Simulation summary

DFT-PBEsol gives RhZrY (Pnma, orthorhombic) a net magnetization of 0.00 μB/atom.
r2SCAN+rVV10 predicts that Bi2InCs3 (Ibam, orthorhombic) has a net magnetization of 0.00 μB/atom.